compound & method & remark & result \\
\hline
Sb(0001) on N-ended MoN(11−20) (δ-MoN structure) & r2SCAN+rVV10 & - & work of separation 0.380 J/m²; work of adhesion (at most twice the metal's surface energy) 0.383 J/m²; contact angle 74.0 degrees; spacing 2.26 Å \\
PtSi(100)/TiC(100) interface & r2SCAN+rVV10 & - & work of separation 2.74 J/m²; shortest distance across 1.85 Å; contact potential 0.449 eV \\
TlAgTe(100)/CdAs₂(100) interface & r2SCAN+rVV10 & - & work of separation 0.838 J/m²; shortest distance across 2.84 Å; interface dipole -0.383 eV \\
NbPd₃(001)/PbBrF(001) interface & r2SCAN+rVV10 & this method failed a lab check: work of separation & work of separation 0.748 J/m² \\
As₂Te₃(201)/Cu₂CdSnTe₄(001) interface & r2SCAN+rVV10 & - & work of separation 0.261 J/m²; shortest distance across 2.61 Å; interface dipole -0.221 eV \\
ErMg(100)/Cr₅B₃(001) interface & r2SCAN+rVV10 & - & work of separation 4.26 J/m²; shortest distance across 2.70 Å; contact potential -2.35 eV \\
Ag₃PSe₄(010)/BaTe₃(100) interface & r2SCAN+rVV10 & - & work of separation 0.403 J/m²; shortest distance across 2.91 Å; interface dipole 0.307 eV \\
CsF(100)/PbZrO₃(001) interface & r2SCAN+rVV10 & - & work of separation 1.56 J/m²; shortest distance across 2.20 Å; interface dipole -2.00 eV \\
R-3m Ba3Nb2O8(0001) on R-3c CaCO3(0001) & r2SCAN+rVV10 & - & work of separation 1.28 J/m²; shortest distance across 2.21 Å; interface dipole -1.20 eV \\
SiTe₂(101̄0)/BaB₂Se₆(001) interface & r2SCAN+rVV10 & this method failed a lab check: work of separation & work of separation 0.198 J/m² \\
P42/mnm MgSb2O6(001) on I4/mmm Ba2SnO4(001), fit 2 & r2SCAN+rVV10 & - & work of separation 1.20 J/m²; shortest distance across 1.92 Å; interface dipole 3.36 eV \\
Pb₂ZrTiO₆(110) [perovskite (100)]/TiPtGe(100) interface & r2SCAN+rVV10 & - & work of separation 2.07 J/m²; shortest distance across 1.90 Å; interface dipole -1.53 eV \\
Pd(110)/LaOS(201) interface, lattice match 4 & r2SCAN+rVV10 & this method failed a lab check: work of separation & work of separation 1.83 J/m² \\
AlP(111)B/CdCl₂(0001) interface, lattice match 2 & r2SCAN+rVV10 & - & work of separation 0.321 J/m²; shortest distance across 2.41 Å; interface dipole 0.877 eV \\
Mo₃B₂(201)/Lu(0001) interface & r2SCAN+rVV10 & - & work of separation 3.98 J/m²; shortest distance across 2.51 Å; contact potential 1.18 eV \\
P4/mmm NbRu(101) on Pnma GeSe(100) & r2SCAN+rVV10 & this method failed a lab check: work of separation & work of separation 2.22 J/m² \\